Simulation summary

formula & system & method & remark & result \\
\hline
Zn in place of one Al atom 1.1 Å below the Al-terminated Al3Ti(110) surface & - & rev-vdW-DF2 & this method missed its lab check on pure metals & E_f(Zn_Al) with respect to solid Zn and Al 0.53 eV; energy of segregation from the corresponding site 4.0 Å deep to this site (negative if favorable) -0.03 eV \\
W_Cu in Cu(100) (site depth 1.8 Å) & - & RPBE on rescaled rev-vdW-DF2 geometries & the same calculation in rev-vdW-DF2 missed its lab check on pure metals & E_f(W_Cu) with respect to solid W and Cu 2.03 eV; energy of segregation from the corresponding site 5.4 Å deep to this site (negative if favorable) 0.00 eV \\
W_Rh in Rh(110) (site depth 5.2 Å) & - & rev-vdW-DF2 & this method missed its lab check on pure metals & E_f(W_Rh) with respect to solid W and Rh -1.11 eV \\
Sn in place of one Ru atom in the top plane of the Ru(10-10) surface & - & BEEF-vdW on rescaled rev-vdW-DF2 geometries & the same calculation in rev-vdW-DF2 missed its lab check on pure metals & substitution energy referenced to solid α-Sn and solid Ru -1.72 eV; energy of segregation from the corresponding site 4.6 Å deep to this site (negative if favorable) -2.46 eV \\
Si_Mo in Mo(110) (site depth 4.4 Å) & - & rev-vdW-DF2 & this method missed its lab check on pure metals & E_f(Si_Mo) with respect to solid Si and Mo -0.45 eV \\
Ru substituting for one Ni atom at a depth of 0.3 Å in Ni/Si-terminated NiSi(111) & axis convention b < a < c & RPBE on rescaled rev-vdW-DF2 geometries & the same calculation in rev-vdW-DF2 missed its lab check on pure metals & incorporation energy of Ru in place of Ni with respect to crystalline Ru and ferromagnetic crystalline Ni -0.10 eV; energy of segregation from the corresponding site 4.0 Å deep to this site (negative if favorable) -0.10 eV \\
Al-terminated (001) surface of θ-CuAl₂ with one first-layer Al atom replaced by As & - & BEEF-vdW on rescaled rev-vdW-DF2 geometries & the same calculation in rev-vdW-DF2 missed its lab check on pure metals & substitutional incorporation energy (As source: gaseous AsH₃ minus 3/2 H₂, Al sink: crystalline Al) -0.98 eV; energy of segregation from the corresponding site 4.7 Å deep to this site (negative if favorable) -0.87 eV \\
substitutional Ru at the Si site 1.9 Å below the Co/Si-terminated CoSi₂(110) surface & - & BEEF-vdW on rescaled rev-vdW-DF2 geometries & the same calculation in rev-vdW-DF2 missed its lab check on pure metals & E_f(Ru_Si) with respect to solid Ru and Si 0.91 eV; energy of segregation from the corresponding site 3.8 Å deep to this site (negative if favorable) 0.09 eV \\
substitutional Mg at the Ni site 4.2 Å below the Al/Ni-terminated NiAl(110) surface & - & r2SCAN+rVV10 on rescaled rev-vdW-DF2 geometries & the same calculation in rev-vdW-DF2 missed its lab check on pure metals & incorporation energy of Mg in place of Ni with respect to crystalline Mg and ferromagnetic crystalline Ni 2.19 eV \\
copper incorporated at one Si lattice site 0.4 Å beneath the TaSi₂(101̄2) surface (Si-terminated) & - & r2SCAN+rVV10 on rescaled rev-vdW-DF2 geometries & the same calculation in rev-vdW-DF2 missed its lab check on pure metals & E_f(Cu_Si) with respect to solid Cu and Si 1.38 eV; energy of segregation from the corresponding site 4.2 Å deep to this site (negative if favorable) 0.02 eV \\
substitutional Ta at the Ru site 4.3 Å below the Al-terminated RuAl(100) surface & - & RPBE on rescaled rev-vdW-DF2 geometries & the same calculation in rev-vdW-DF2 missed its lab check on pure metals & E_f(Ta_Ru) with respect to solid Ta and Ru 0.45 eV \\
antimony replacing one aluminum atom in the outermost layer of the (110) surface of CoAl terminated by aluminum and cobalt & - & RPBE on rescaled rev-vdW-DF2 geometries & the same calculation in rev-vdW-DF2 missed its lab check on pure metals & substitutional incorporation energy (Sb source: gaseous SbH₃ minus 3/2 H₂, Al sink: crystalline Al) -1.29 eV; energy of segregation from the corresponding site 4.1 Å deep to this site (negative if favorable) -2.39 eV \\
substitutional N at the Mo site 1.1 Å below the Si-terminated (112) surface of tetragonal MoSi₂ & nitrogen relaxes away from the ideal site & BEEF-vdW on rescaled rev-vdW-DF2 geometries & the same calculation in rev-vdW-DF2 missed its lab check on pure metals & substitutional incorporation energy (N source: gaseous NH₃ minus 3/2 H₂, Mo sink: crystalline Mo) 3.08 eV; energy of segregation from the corresponding site 5.0 Å deep to this site (negative if favorable) -2.14 eV \\
As in place of one W atom in the top plane of the W(110) surface & - & RPBE on rescaled rev-vdW-DF2 geometries & the same calculation in rev-vdW-DF2 missed its lab check on pure metals & substitutional incorporation energy (As source: gaseous AsH₃ minus 3/2 H₂, W sink: crystalline W) -1.48 eV; energy of segregation from the corresponding site 4.4 Å deep to this site (negative if favorable) -2.84 eV \\
C in place of one N atom 4.3 Å below the TiN(100) surface & - & BEEF-vdW on rescaled rev-vdW-DF2 geometries & the same calculation in rev-vdW-DF2 missed its lab check on pure metals & substitution energy (C taken from gaseous CH4 minus 2 H2, N returned to gaseous NH3 minus 3/2 H2) 1.75 eV \\
Ga in place of one Si atom 4.4 Å below the Co/Si-terminated CoSi(100) surface & - & rev-vdW-DF2 & this method missed its lab check on pure metals; the clean slab may be magnetic & substitutional incorporation energy (Ga source: gaseous GaH₃ minus 3/2 H₂, Si sink: crystalline Si) -0.76 eV \\